diamond cubic silicon (space group Fd-3m), germanium-silicon pair (Ge_Si–Si_i), charge +1, spin 1/2, about Cs symmetry, nucleus: Si with 5 Si at 2.35 to 2.47 Å, 2.41 Å from the atom with the most spin, mean of 2 alike by HSE06 (remark: this charge is never the stable one; the isotropic part lacks core polarization) => Fermi-contact hyperfine coupling a for silicon-29 -41.0 MHz, b(²⁹Si) (A∥ = a + 2b) -3.22 MHz